First-principles data

Calculations on KCoSe2 in I-42d with r2SCAN+rVV10 yield a density of 4.31 g/cm³, an energy above competing phases of 77 meV/atom, a cohesive energy of 3.51 eV/atom and a states at Fermi level of 0.08 per eV per atom.